Computed values

C in Fd-3m, W on C's site, net spin 0 μB at charge +2 and 1 μB at charge +1 | HSE06 + one-dimensional multiphonon theory (remark: such values missed their lab check badly, and real capture can be far faster) | direct multiphonon capture cross-section at 300 K (hole capture at charge +1) 2.1e-23 cm² | direct multiphonon capture cross-section at 450 K (hole capture at charge +1) 3.4e-21 cm² | direct multiphonon capture coefficient at 300 K (hole capture at charge +1) 3.1e-16 cm³/s | activation energy of the capture cross-section near 300 K (hole capture at charge +1) 0.39 eV
cubic Y2O3 in Ia-3, F on O's site, net spin 0 μB at charge +1 and 1 μB at charge 0 | HISS + one-dimensional multiphonon theory with HSE06 coupling (remark: the carrier changes its orbital on the way; from an extrapolated curve; such values missed their lab check badly, and real capture can be far faster) | direct multiphonon capture cross-section at 300 K (electron capture at charge +1) 2.7e-14 cm²
m-ZrO<sub>2</sub>, barium incorporated on the zirconium sublattice (Ba<sub>Zr</sub>), net spin 1 μB at charge -1 and 0 μB at charge -2 | HISS + one-dimensional multiphonon theory with HSE06 coupling (remark: one charge is never the lowest (negative U); such values missed their lab check badly, and real capture can be far faster) | direct multiphonon capture cross-section at 300 K (electron capture at charge -1) 1.6e-24 cm²
tetragonal TiSrO<sub>3</sub>, osmium incorporated on the titanium sublattice (Os<sub>Ti</sub>), net spin 2 μB at charge +2 and 3 μB at charge +1 | HISS + one-dimensional multiphonon theory with HSE06 coupling (remark: depends on the cell's size; may include a distortion of the host itself; other routes probably dominate; such values missed their lab check badly, and real capture can be far faster) | direct multiphonon capture cross-section at 300 K (electron capture at charge +2) 1.8e-20 cm²
bixbyite In<sub>2</sub>O<sub>3</sub>, nitrogen incorporated on the oxygen sublattice (N<sub>O</sub>), net spin 0 μB at charge +5 and 1 μB at charge +4 | HSE06 + one-dimensional multiphonon theory (remark: it has rearranged away from the named sites; an unsure charge correction; the same atoms are lower as another defect; from an extrapolated curve; other routes probably dominate; depends on where the coupling is taken; such values missed their lab check badly, and real capture can be far faster) | direct multiphonon capture cross-section at 300 K (electron capture at charge +5) 2.4e-16 cm² | direct multiphonon capture cross-section at 150 K (electron capture at charge +5) 7.4e-17 cm² | direct multiphonon capture cross-section at 450 K (electron capture at charge +5) 6.3e-16 cm² | direct multiphonon capture coefficient at 300 K (electron capture at charge +5) 6.1e-09 cm³/s | activation energy of the capture cross-section near 300 K (electron capture at charge +5) 0.06 eV
ferroelectric orthorhombic HfO<sub>2</sub>, aluminum incorporated on the hafnium sublattice (Al<sub>Hf</sub>), net spin 2 μB at charge +1 and 1 μB at charge 0 | HISS + one-dimensional multiphonon theory with HSE06 coupling (remark: the same atoms are lower as another defect; near or past the s-wave limit, so it only shows fast capture; such values missed their lab check badly, and real capture can be far faster) | direct multiphonon capture cross-section at 300 K (hole capture at charge 0) 1.5e-14 cm²
ZnGaInO<sub>4</sub> in P2/m, nitrogen-magnesium pair (N<sub>O</sub>–Mg<sub>Zn</sub>), with its cations ordered, on the O site with 2 Ga + 2 Zn neighbours at a mean 1.99 Å, net spin 1 μB at charge +2 and 0 μB at charge +1, in a metastable form at charge +1 | DD-r2SCAN + one-dimensional multiphonon theory with HSE06 coupling (remark: one charge is never the lowest (negative U); the pair isn't bound at some charges; such values missed their lab check badly, and real capture can be far faster) | direct multiphonon capture cross-section at 300 K (hole capture at charge +1) 4.3e-20 cm²
wurtzite GaN in P63mc, Be on Ga's site next to Mg on Ga's site, net spin 1 μB at charge +1 and 0 μB at charge 0 | HISS + one-dimensional multiphonon theory with HSE06 coupling (remark: one charge is never the lowest (negative U); the spin is unsure; other routes probably dominate; such values missed their lab check badly, and real capture can be far faster) | direct multiphonon capture cross-section at 300 K (electron capture at charge +1) 2.5e-22 cm²
rutile SnO2 in P42/mnm, N on O's site, net spin 1 μB at charge 0 and 0 μB at charge -1 | HISS + one-dimensional multiphonon theory with HSE06 coupling (remark: other routes probably dominate; depends on where the coupling is taken; such values missed their lab check badly, and real capture can be far faster) | direct multiphonon capture cross-section at 300 K (electron capture at charge 0) 2.1e-19 cm²
wurtzite AlN, silver incorporated on the aluminum sublattice (Ag<sub>Al</sub>), net spin 2 μB at charge 0 and 1 μB at charge -1 | HSE06 + one-dimensional multiphonon theory (remark: from an extrapolated curve; other routes probably dominate; such values missed their lab check badly, and real capture can be far faster) | direct multiphonon capture cross-section at 300 K (hole capture at charge -1) 1.2e-21 cm² | direct multiphonon capture cross-section at 150 K (hole capture at charge -1) 1.3e-21 cm² | direct multiphonon capture cross-section at 450 K (hole capture at charge -1) 1.9e-21 cm² | direct multiphonon capture coefficient at 300 K (hole capture at charge -1) 1.1e-14 cm³/s | activation energy of the capture cross-section near 300 K (hole capture at charge -1) 0.02 eV
zincblende GaAs in F-43m, vacancy-arsenic pair (V<sub>Ga</sub>–As<sub>Ga</sub>), net spin 1 μB at charge 0 and 0 μB at charge -1 | DD-r2SCAN + one-dimensional multiphonon theory with HSE06 coupling (remark: from an extrapolated curve; other routes probably dominate; such values missed their lab check badly, and real capture can be far faster) | direct multiphonon capture cross-section at 300 K (electron capture at charge 0) 7.9e-23 cm²
4H-SiC in P63mc, interstitial C next to interstitial C, net spin 0 μB at charge +2 and 1 μB at charge +1 | HISS + one-dimensional multiphonon theory with HSE06 coupling (remark: from an extrapolated curve; other routes probably dominate; such values missed their lab check badly, and real capture can be far faster) | direct multiphonon capture cross-section at 300 K (electron capture at charge +2) 8.1e-23 cm²